First-principles data

Within PBEsol, a neutral Cs interstitial in cubic CsCdCl3 (Pm-3m) (40-atom cell, from the pure elements) is found to have an energy of formation of 0.09 eV.
Within PBEsol, a neutral La monovacancy in LaHfGe₃ (#194) (30-atom host supercell, chemical potentials taken from the elemental phases) is found to have an energy of formation of 5.08 eV.
Within rVV10, a neutral H monovacancy in InHS (#2) (24-atom host supercell, chemical potentials taken from the elemental phases) is found to have an energy of formation of 2.23 eV.
Within HSE06, a neutral Te vacancy in RbSbTe2 (R-3m) (28-atom cell, from the pure elements) (remark: doubtful: it includes the strain energy of another functional's geometry) is found to have an energy of formation of 1.96 eV.
Within r2SCAN+D3(BJ)-ATM, a neutral S antisite on the Se site in AlPS₂Se₂ (#16) (24-atom host supercell, chemical potentials taken from the elemental phases) (remark: doubtful: it includes the strain energy of another functional's geometry) is found to have an energy of formation of -0.45 eV.
A neutral Mo antisite on the Te site in Mo₂SSe₂Te (#160) (24-atom host supercell, chemical potentials taken from the elemental phases) was studied in HSE06 (remark: doubtful: it includes the strain energy of another functional's geometry), where its energy of formation equals 3.88 eV.
Within optB88-vdW, a neutral Zr-on-Al antisite in Zr3PdCu2Al3 (P31m) (27-atom cell, from the pure elements) (remark: doubtful: it includes the strain energy of another functional's geometry) is found to have an energy of formation of 2.14 eV.
A neutral P vacancy (next to 3 Fe and 6 Mn) in hexagonal MnFeP (P-62m) (27-atom cell, from the pure elements) was studied in PET-OMat-S (machine-learned potential) (remark: doubtful: it relaxed to a cell whose proportions differ from the given one's by over 8%), where its energy of formation equals 3.40 eV.
A neutral In antisite on the Ga site (site 2 of 2) in In₃Ga₂Al₂P₇ (#160) (42-atom host supercell, chemical potentials taken from the elemental phases) was studied in vdW-DF2 (remark: doubtful: it includes the strain energy of another functional's geometry), where its energy of formation equals 0.71 eV.
Within PET-OMat-S (machine-learned potential), a neutral Sn interstitial in Sn2Ge13Si (Cm) (32-atom cell, from the pure elements) (remark: doubtful: a label or description may not fit the structure that was computed) is found to have an energy of formation of 3.10 eV.
Within PBEsol, a neutral Au vacancy (12-fold site) in LaAu9Zn3 (P-1) (26-atom cell, from the pure elements) is found to have an energy of formation of 0.77 eV.
Within r²SCAN, a neutral Ni-on-Fe antisite in Hf3Fe2Ni (P4/mmm) (24-atom cell, from the pure elements) is found to have an energy of formation of -0.52 eV.
A neutral Cs monovacancy in Cs₃PS₃ (#160) (28-atom host supercell, chemical potentials taken from the elemental phases) was studied in LDA (remark: doubtful: it includes the strain energy of another functional's geometry), where its energy of formation equals 2.48 eV.
Within HSE06, neutral interstitial Mg in Mg₂Cd₃Zn₃O₈ (#6) (32-atom host supercell, chemical potentials taken from the elemental phases) is found to have an energy of formation of 0.21 eV.
Within SOGGA, a neutral Zr antisite on the Ga site in Zr₃GaC₂ (#194) (36-atom host supercell, chemical potentials taken from the elemental phases) (remark: doubtful: it includes the strain energy of another functional's geometry) is found to have an energy of formation of 1.58 eV.
Within PBEsol, a neutral Mg monovacancy in SrMgPdZn (#160) (32-atom host supercell, chemical potentials taken from the elemental phases) is found to have an energy of formation of 1.20 eV.
Within PET-OMat-S (machine-learned potential), a neutral La-on-Mg antisite (next to 4 La, 4 Mg and 6 Zn) in Mg3La2Zn3 (R3m) (32-atom cell, from the pure elements) is found to have an energy of formation of 1.18 eV.
A neutral Ge monovacancy (site 5 of 5) in Ge₅Se₂Te₃ (#8) (30-atom host supercell, chemical potentials taken from the elemental phases) was studied in r²SCAN, where its energy of formation equals 0.28 eV.
Within optB88-vdW, a neutral Se monovacancy in PdTeSe (#11) (48-atom host supercell, chemical potentials taken from the elemental phases) (remark: doubtful: it includes the strain energy of another functional's geometry) is found to have an energy of formation of 1.02 eV.
Within PET-OMAD-S (machine-learned potential), a neutral Sc vacancy (11-fold site) in Sc6CuTe2 (P-62m) (27-atom cell, from the pure elements) is found to have an energy of formation of 1.68 eV.
Within SCAN+rVV10, a neutral Sb monovacancy in Hf₆VSb₂ (#157) (27-atom host supercell, chemical potentials taken from the elemental phases) (remark: doubtful: it includes the strain energy of another functional's geometry) is found to have an energy of formation of 4.11 eV.
A neutral Mg antisite on the Si site (site 2 of 3) in Mg₃GeSi₄N₈ (#5) (32-atom host supercell, chemical potentials taken from the elemental phases) was studied in LDA (remark: doubtful: it includes the strain energy of another functional's geometry), where its energy of formation equals 0.52 eV.
A neutral C antisite on the N site in HgC₄N₂H₄Br₂ (#12) (26-atom host supercell, chemical potentials taken from the elemental phases) was studied in rVV10, where its energy of formation equals 1.64 eV.
Within PET-MAD-S 1.6 (machine-learned potential), a neutral Pt antisite on the Se site in PtSeTe (#11) (24-atom host supercell, chemical potentials taken from the elemental phases) (remark: doubtful: it relaxed to a cell whose proportions differ from the given one's by over 8%) is found to have an energy of formation of 1.62 eV.